crystal, symmetry, case, method, remark, result
hexagonal Rh7B3 (rhodium boride), P63mc, -, r2SCAN+rVV10//rev-vdW-DF2, not checked against measurements, "ΔH_f(298 K), harmonic approximation -0.274 eV/atom"
"Zn/O co-substituted wurtzite Al0.67Sc0.33N (2.08% of cation sites Zn, 2.08% of anion sites O)", -, "zero external stress, random alloy modelled by one Al31Sc16ZnN47O SQS", DFT (r2SCAN), the same calculation in r2SCAN+rVV10 missed its lab check, "ε_∞ perpendicular to c 4.95; extraordinary component of the high-frequency dielectric tensor, E ∥ c 5.24"
beta-Ga2O3, C2/m, "Mg on Ga's site, on the 4i site with 6 O neighbours at a mean 2.00 Å", r2SCAN with HSE06 band edges + a polaron self-interaction correction, such peaks were too low in GaN; this method missed its lab check on levels, PL band maximum ħω_max for radiative capture of a CBM electron in charge state 0 1.83 eV
cyclo[CH2CH2CH2CH2CH] adsorbed on Ni/Si-terminated NiSi(010) (axes b < a < c), -, -, rev-vdW-DF2, this method missed its lab check, formation energy with CH4(g) and H2(g) as reference states 2.89 eV
"In-Ga-Zn oxide (amorphous, 1:3:2 metal atomic ratio)", -, "O atom (neighbours Ga at 1.82 Å (which has 4 O), Zn at 1.96 Å (5 O), Ga at 2.01 Å (5 O), Zn at 2.28 Å (4 O); 3.37 Å from the defect) at interstitial H (charge -1; as H on metal; nearest metals In at 1.8 Å, Zn at 2.2 Å, Zn at 2.9 Å, Zn at 2.9 Å and Ga at 3.1 Å)", r2SCAN ΔSCF, "not checked against measurements; a learned potential made the glass; usually not the lowest form at this charge; includes a lasting rearrangement of the glass; without the cell's charged background, about 0.2 eV higher per unit of positive charge", O 1s XPS binding energy shift vs. the mean over O atoms in the defect-free film 0.32 eV
amorphous Al2O3 with 7.2 OH per nm², -, "reaction [C4H7O2]* + MoCl5 → Cl* + [C4H7O2]MoCl4* at a full inhibitor layer of butanoic acid (bound by nPrCOOH + OH* → C4H7O2* + H2O; 4.5 per nm²), 1.11 nm² cell, gas at 10 Pa", transition-state theory on r2SCAN+rVV10, "not checked against measurements; from a constrained structure, not a true saddle; in the adsorbed product the ligand only bridges to the surface; one patch of a glass that a learned potential made; the constraint may raise the top; the slab has a lower form; with estimated vibrations", log10 of the reverse rate constant in s⁻¹ at 400 °C 5.5
Ga vacancy near the interface of Al2O3 on GaN(0001), -, "0.8 Å into the GaN from interface 1 (Ga-face (0001) GaN against Al2O3), site bonded to 3 N + 1 O", hybrid DFT (HSE06), one site in one model; the defect moves or rebonds away from this site; includes a wider rearrangement of the stack; not converged with the cell's size; this method missed its lab check, "thermodynamic charge transition level ε(+4/+3) referenced to the GaN valence band maximum 0.22 eV; E_CBM(GaN) − ε(+4/+3) 2.99 eV; trap energy E_T − E_V for the +4/+3 transition, with respect to the a-Al2O3 valence band 0.64 eV; (+4/+3) charge transition level below the CBM of amorphous Al2O3 4.80 eV; thermodynamic charge transition level ε(+3/+2) referenced to the GaN valence band maximum 1.57 eV; E_CBM(GaN) − ε(+3/+2) 1.64 eV"
the gas-phase dissociation SnMe2F2⁺ → SnMeF2 + CH3⁺, -, -, ωB97M-V//ωB97X-D3(BJ), not checked against measurements, dissociation energy (T = 0 K) 2.53 eV
bare Cu(111), -, "reaction C2H5S* → C2H5* + S* at a full inhibitor layer of ethanethiol (bound by EtSH → C2H5S* + ½ H2; 6.1 per nm²), 1.48 nm² cell", r2SCAN+rVV10, a surface atom is also pulled from its site, atoms-in-molecules (AIM) charge of the reacting Cu atom at the transition state 0.52 e; atoms-in-molecules (AIM) charge of the reacting C atom at the transition state -0.12 e; atoms-in-molecules (AIM) charge of the reacting S atom at the transition state -0.59 e
TaF2 adsorbed on Si-terminated TaSi2(10-12), -, -, rev-vdW-DF2, this method missed its lab check, "formation energy (reference species: Ta(s), HF(g), H2(g)) -2.71 eV"
S on Zr's site in free-standing monolayer 1T-ZrS2, -, -, hybrid DFT (HSE06), one charge is never the lowest in HSE06 (negative U); such values missed their lab check, (0/-) level relative to the valence band maximum 2.00 eV; (0/-) level's depth below the conduction band minimum 0.06 eV; CTL (0/-1) w.r.t. vacuum -5.11 eV; (-/2-) level relative to the valence band maximum 1.73 eV; (-/2-) level's depth below the conduction band minimum 0.32 eV; CTL (-1/-2) w.r.t. vacuum -5.38 eV
hexagonal Ta2AlC (tantalum aluminum carbide), P63/mmc, Cu_Al defect, optB86b-vdW on r2SCAN geometries, not checked against measurements, "Cu impurity formation energy, referenced to bulk Cu and bulk Al 0.90 eV"
isolated neutral Ca–Mo diatomic system, -, "lowest-energy electronic solution found, head-on encounter, energy as E_CM", scalar-relativistic PBE0, not checked against measurements, distance of closest approach r_0 at E = 1 eV 2.194 Å; distance of closest approach r_0 at E = 3 eV 1.854 Å; distance of closest approach r_0 at E = 10 eV 1.560 Å; distance of closest approach r_0 at E = 30 eV 1.320 Å; distance of closest approach r_0 at E = 100 eV 1.041 Å; distance of closest approach r_0 at E = 300 eV 0.807 Å
F-43m SiGe with [Tl_Ge] = 1.5×10²¹ cm⁻³ (6.25% of Ge sites), -, "ordered alloy, periodic dopants in charge state q = 0, undoped lattice parameters from r2SCAN, w/o SOC", DFT (r2SCAN), "the same calculation in HSE06 missed its lab check; the mass is rough, as the band is strongly mixed", free-hole optical mass m_opt 0.349 m_e; unscreened plasma frequency 2.41 eV
diffusion of the Rh self-interstitial along the coincidence interface of RhAl(110) with O-terminated α-quartz SiO2(0001), -, "matched at 10:6 surface cells, rotated by 0°, SiO2 strained by 0.9% and -1.1%", DFT (PBEsol), "the same calculation in r2SCAN missed its lab check; an idealized interface; metastable, as the host can rebuild around the defect; not relaxed in its magnetic state", "[1-10] migration barrier 2.38 eV; minimum migration barrier over directions, relative to the bulk value 1.84 eV; migration barrier in the easiest direction minus the bulk's, plus the segregation energy -4.44 eV"
junction of two bcc W(110) electrodes separated by Si at 7 atoms per nm², -, "from bottom to top, no twist between close-packed directions", PBEsol + Landauer transport, the same calculation in r2SCAN missed its lab check on sharp joins of pure metals; an idealized interface; a lower structure may exist, ASR (area-specific resistance) 1.47 fΩ m²; mean electron reflectivity 56.8 %; Landauer G/A 0.3850 ×10¹⁵ S/m²